Simulation summary

compound & system & theory & remark & Gibbs energy change at 25 °C on going from the structure at the foot of the ωB97M-V barrier to the one at its top [kJ/mol] \\
\hline
aqueous cleavage of the B-O bond of [B(OH)2F-OSiH3]⁻ (a cluster model of borosilicate glass) by H3PO4 & 3 additional explicit water molecules, 1 M etchant, dissociative pathway & B3LYP-D4/C-PCM & this method missed its lab check & 34.3 \\
NH$_{2}$OH-induced Ga-O bond rupture in the Ga(OH)$_{2}$(H$_{2}$O)-OGa(OH)$_{2}$(H$_{2}$O) cluster model of Ga$_{2}$O$_{3}$ in aqueous media with the reagent's O as the donor atom & plus 3 explicit H2O, etchant conc. 1 M, route beginning with attachment of the incoming group to the metal & B3LYP-D4/C-PCM & this method missed its lab check; the metal has fewer neighbors than in many solids, so may react far more easily than its film; the metal may hold too few waters; ωB97M-V's barriers on metals are below measured ones; forms with a further bridge, which can be much lower, were left out & 25.5 \\
the aqueous cleavage of the Si-C bond of SiF3-CH2SiH3 (a cluster model of SiC or SiCO) by OH⁻ & 3 further explicit waters, etchant at 1 mol/L, associative path & B3LYP-D4/C-PCM & this method missed its lab check & 152.2 \\
F⁻-induced rupture of the Si–Si bond in the model silicon cluster SiH$_{2}$(SiH$_{3}$)-SiH$_{3}$ in water with NH$_{4}$⁺ present & with 3 extra water molecules treated explicitly, 1 mol L⁻¹ preassembled etchant, via an associative pathway & B3LYP-D4/C-PCM & this method missed its lab check & 125.2 \\
Si–O bond cleavage in Si(OH)F$_{2}$-OSiH$_{3}$ (a cluster model of SiO$_{2}$) by HF$_{2}$⁻ in aqueous solution & microsolvated by 3 extra waters, 1 mol/L etchant, associative route & B3LYP-D4/C-PCM & this method missed its lab check & 38.3 \\
Si-Si scission by OH⁻(aq) (Si model cluster: Si(OH)F$_{2}$-SiH$_{3}$) & microsolvated by 3 extra waters, 1 mol/L etchant, associative route & B3LYP-D4/C-PCM & this method missed its lab check & 57.4 \\
reaction SiH$_{2}$F-SiH$_{3}$ + F⁻ (Si-Si cleavage, aqueous, Si cluster model) & microsolvated by 3 extra waters, 1 mol/L etchant, associative route & B3LYP-D4/C-PCM & this method missed its lab check; rough, as its top isn't a saddle & 81.0 \\
wet-etch step in which aqueous HF$_{2}$⁻ and NH$_{4}$⁺ together break the Si-O bond of the SiO$_{2}$ model Si(OSiH$_{3}$)$_{3}$-OH & with 3 extra water molecules treated explicitly, 1 mol L⁻¹ preassembled etchant, via an associative pathway & B3LYP-D4/C-PCM & this method missed its lab check & 58.4 \\
Si-N bond breaking by aqueous NH$_{4}$⁺/HF$_{2}$⁻ etchant in the Si nitride model cluster Si(OH)$_{3}$-NHSiH$_{3}$ & with 3 extra water molecules treated explicitly, 1 mol L⁻¹ preassembled etchant, via an associative pathway & B3LYP-D4/C-PCM & this method missed its lab check; ωB97M-V's Si-N barriers are far below those from measured etch rates & 55.9 \\
aqueous cleavage of the Si-O bond of SiH-O at a corner of the cage Si4O6, whose other corners bear H (a cluster model of hydrogen silsesquioxane) by F⁻ & microsolvated by 3 extra waters, 1 mol/L etchant, associative route & B3LYP-D4/C-PCM & this method missed its lab check; rough, as its top isn't a saddle & 32.8 \\
Si–Si bond cleavage in the silicon cluster model Si(OH)$_{3}$-SiH$_{3}$ by HF$_{2}$⁻ in the presence of NH$_{4}$⁺ in aqueous solution & with 3 extra water molecules treated explicitly, 1 mol L⁻¹ preassembled etchant, via an associative pathway & B3LYP-D4/C-PCM & this method missed its lab check & 101.6 \\
Si–O bond cleavage in Si(OSiH$_{3}$)$_{2}$(OH)-OSiH$_{3}$ (SiO$_{2}$ cluster model) by HF with HCl in aqueous solution & with 3 extra water molecules treated explicitly, 1 mol L⁻¹ preassembled etchant, via an associative pathway & B3LYP-D4/C-PCM & this method missed its lab check & 74.1 \\